## SnInAu (F-43m)
r²SCAN+D3(BJ) results
density of states within about 0.2 eV of the Fermi energy: 0.318 states/eV per atom
average Fermi velocity: 11.37 10⁵ m/s

## ZrW2HfSi4 (Pm)
r²SCAN results
density of states within about 0.2 eV of the Fermi energy: 0.232 states/eV per atom